Computed values

Within DFT-r2SCAN, the (01-15) surface of Ba4O3 (R-3m) is found to have a surface energy of 0.32 J/m2.

The (010) face of Ag₂CdSiS₄ (Pc) was studied in DFT-r2SCAN, where its surface energy equals 0.28 J/m2.

Within DFT-r2SCAN, the (213) face of WCr₂ (I4/mmm) (treated as non-magnetic) is found to have a surface energy of 3.66 J/m2.

The (201) face of Sb₅Se₅S₂ (C2/m) was studied in r2SCAN+D4 (remark: perhaps lowered by a distortion), where its surface energy equals 0.24 J/m2.

The (211) face of ZnIn₂SnP₄ (I4̄2m) was studied in DFT-r2SCAN, where its surface energy equals 0.83 J/m2.

The (001) face of Cu₃VSe₂S₂ (Cmm2) was studied in DFT-r2SCAN, where its surface energy equals 0.53 J/m2.

The (112̄0) face of Nb₄Re (R3̄m) was studied in DFT-r2SCAN, where its surface energy equals 2.59 J/m2.

Within DFT-r2SCAN, the (211) face of cubic PbZrO₃ (remark: perhaps lowered by a distortion) is found to have a surface energy of 0.91 J/m2.

Within r2SCAN+rVV10, the (111) surface of CsCl-type CaPd (Pm-3m) is found to have a surface energy of 1.06 J/m2.

The (010) surface of ScGe (Cmcm) was studied in DFT-r2SCAN, where its surface energy equals 1.08 J/m2.

Within DFT-r2SCAN, the (311) face of Hf₂ReCu (Fm3̄m) is found to have a surface energy of 2.45 J/m2.

Within DFT-r2SCAN, the (0001) face of MnAl₃ (P6̄m2) is found to have a surface energy of 1.42 J/m2.